Computed values

Calculations on an In atom (bonded to 5 O; 3.11 Å from the defect) at interstitial H (charge +1; as a hydroxyl; nearest metals Ga at 2.3 Å, Ga at 2.6 Å, In at 2.6 Å, In at 3.0 Å and Ga at 3.0 Å) in amorphous In-Ga-Zn oxide (In:Ga:Zn = 2:3:1) with HSE06 on r2SCAN geometries (remark: such values missed their lab check, which had only other elements; a learned potential made the glass) yield a quadrupole coupling C_Q of ¹¹⁵In of 176 MHz. With transition-state theory on r2SCAN+rVV10, we obtain for the etch step (*NH)2(*O)SiF + HF(g) + NH3(g) → (*NH)(*O)SiF2···*NH2 + NH3(g) (HF adding across the Si-N back bond, with NH3 as the proton's relay; NH in place of two of the site's O neighbours) on α-cristobalite SiO2(101) with 4.9 ≡Si-OH per nm² (one OH per surface Si bearing it) (1.63 nm^2 surface supercell) (remark: this method missed its lab check on barriers; a higher saddle may lie on the way; the products lie above the transition state; the saddle covers only a later part of the step) a log10 of the rate constant of crossing the barrier in s⁻¹ (from the adsorbed state, 25 °C) of 2.5, a log10 of the rate constant of crossing the barrier in s⁻¹ (from the adsorbed state, 250 °C) of 6.9 and a log10 of the rate constant of crossing the barrier in s⁻¹ (from the adsorbed state, 600 °C) of 9.2.